Simulation summary

We ran AMSET, without screening, in r2SCAN with spin-orbit coupling on CaAg2GeS4 (P-42m, No. 111) (temperature: 600, carriers: electrons, doping: 19) and found that its electron mobility at 600 K (AMSET) is 31 cm²/(V s), its S (AMSET, ne = 10¹⁹ cm⁻³, T = 600 K) is -306 uV/K and its AMSET power factor at 600 K and optimal electron doping is 6.3 μW/(cm K²).
When Pt5B2 (C2/c, No. 15) is calculated with r²SCAN, the volume per atom is 13 A^3/atom.